Calculated properties

Crystal  Symmetry  Case  Method  Remark  Result
isolated neutral Li–Cl diatomic system  -  lowest electronic state found, unrestricted calculation  scalar-relativistic r²SCAN  -  ⟨S²⟩(R = 1.2 Å) 0.00; ⟨S²⟩(R = 1.3 Å) 0.00; ⟨S²⟩(R = 1.4 Å) 0.00; ⟨S²⟩(R = 1.5 Å) 0.00
t-Hf0.5Zr0.5O2 (space group P42/nmc) with uncompensated vacancies on 1.56% of the O sublattice  -  lattice-matched to the polar phase's (111) plane under +2% biaxial strain, own minimum-energy orientation, cation disorder from a single Hf16Zr16O63 SQS  r²SCAN+rVV10  the tetragonal cell is distorted, and is tetragonal only on average  average transverse effective charge Z*T of Hf 5.28 e; average transverse effective charge Z*T of Zr 5.19 e; average transverse effective charge Z*T of O -2.66 e
rutile TiO2  No. 136  Cu replacing Ti, charge -1, spin 1, about D2h symmetry, nucleus: O with 3 Ti at 1.95 to 1.99 Å, 4.51 Å from the atom with the most spin, mean of 2 alike  HSE06  -  ¹⁷O hyperfine coupling (Axx + Ayy + Azz)/3 -1.12 MHz; electron–nuclear dipolar coupling constant T for ¹⁷O (A∥ = A_iso + 2T) -0.51 MHz; e²qQ/h for ¹⁷O 1.80 MHz; quadrupolar asymmetry parameter ηQ 0.88; net spin within the atom's Voronoi cell 0.005 electrons; atomic p spin population ρp (PAW sphere) 0.003 electrons
COOH* on Al/Ni-terminated NiAl(110)  -  -  rev-vdW-DF2  -  q_ads (Bader) -0.67 e; adsorption-induced work function shift Δφ for a surface area of 0.94 nm² per adsorbate 0.05 eV; highest harmonic wavenumber of the adsorbate 3588 1/cm
the reaction CH3CH2OH* + Cl* → CH3CH2O* + HCl* on Mo(110)  -  -  optB88-vdW//rev-vdW-DF2  not checked against measurements  ΔE_rxn (species adsorbed separately) 0.84 eV
gaseous InMe2(tBu)  -  name: (tert-butyl)dimethylindium  binary-encounter-Bethe (BEB) theory on Hartree-Fock orbitals with an ωB97M-V threshold  not checked against measurements  total EI cross section (70 eV) 21.1 Å²; total EI cross section (100 eV) 20.5 Å²; total EI cross section (200 eV) 16.4 Å²; total EI cross section (500 eV) 9.69 Å²; total EI cross section (1000 eV) 5.91 Å²
reaction of [Ti(OH)4(H2O)2] with C8H6O4 in water to give [Ti(C8H5O4)(OH)3(H2O)2] and H2O  -  ligand, in any protonation state: phthalate  PBE0-D3(BJ)/SMD//B3LYP-D4 with no outer waters  not checked against measurements, and ωB97M-V/SMD's mean absolute error on binding constants is 8.1 log units  log K at 25 °C 6.2
Zr5Sn3Si  No. 193  structure optimized with r2SCAN  r²SCAN + SOC + Boltzmann transport with a constant mean free path  not checked against measurements  orbital MR (B ⊥ I, Bλ = 100 T nm, three-axis average) 3.8 %; orbital MR (B ⊥ I, Bλ = 1000 T nm, three-axis average) 82 %; relative resistivity change from orbital motion in a longitudinal magnetic field, averaged over three axes at Bℓ = 100 T nm 1.6 %; relative resistivity change from orbital motion in a longitudinal magnetic field, averaged over three axes at Bℓ = 1000 T nm 20 %
the reaction CH3CH2CH2* → CH3CHCH2* + H* on Si-terminated NbSi2(10-12)  -  -  harmonic transition-state theory on RPBE//rev-vdW-DF2  -  base-10 logarithm of the forward reaction rate constant in s⁻¹ at 200 °C -3.8; base-10 logarithm of the forward reaction rate constant in s⁻¹ at 300 °C -0.9; base-10 logarithm of the forward reaction rate constant in s⁻¹ at 400 °C 1.2; log10 of the reverse rate constant in s⁻¹ at 300 °C, per site at unit coverages 3.0
reaction SiH4* + Cl* → SiH3* + HCl* on Ni/Si-terminated NiSi(010) (axes b < a < c)  -  -  harmonic transition-state theory on rev-vdW-DF2  this method missed its lab check on barriers; a pose with a barely broken bond is lower  log10 of the reverse rate constant in s⁻¹ at 300 °C, per site at unit coverages 10.6
a-SiO2 surface with an areal OH density of 4.1 × 10¹⁴ cm⁻²  -  reaction O-H* + SiH(NMe2)3 → O-Si(NMe2)3* + H2 (first ligand exchange), in-plane supercell area of 1.45 nm²  HSE06-D3(BJ)//r²SCAN+rVV10 with a ωB97M-V cluster correction  not checked against measurements; one patch of a glass that a learned potential made  adsorption energy E_ads of the reactant (negative = exothermic) -1.32 eV; ΔE_rxn (separated reactants → separated products) -1.89 eV; reaction energy ΔEr before product desorption, referenced to the separated reactants -1.74 eV
organosilicate glass (SiCOH) with one methyl group to three Si (modelled as Si30C10O55H30)  -  reaction Si-CH3 + HF → Si-F + CH4 of one molecule with one Si-CH3 bond, at one 1.84 Å bond picked for a low transition state, with the attacked Si bonded to 3 O and 1 C, and the leaving C to 3 H and 1 Si at angles of 110°, 111° and 112° to the bond, at the transition state  r²SCAN+rVV10  the glass is a bond-switching model  QTAIM charge of the attacked Si center 3.20 e; partial charge (Bader) on the leaving C -0.74 e; AIM charge on the fluorine atom from the reactant molecule -0.79 e; Bader charge on the transferred H atom 0.47 e